First-principles data

An In atom (bonded to 6 O; 3.82 Å from the defect) at an O vacancy (charge 0; the missing O was bonded to 2 In and 1 Zn; nearest metals In at 1.6 Å, In at 1.7 Å, Zn at 2.2 Å, Ga at 3.2 Å and Zn at 3.3 Å) in InGaZnO4 (amorphous, low density, 5.24 g/cm³) was studied in r2SCAN meta-GGA (remark: such values missed their lab check, which had only other elements; a learned potential made the glass), where its indium-115 quadrupolar coupling C_Q equals 89 MHz and its asymmetry parameter η of the electric field gradient tensor equals 0.73.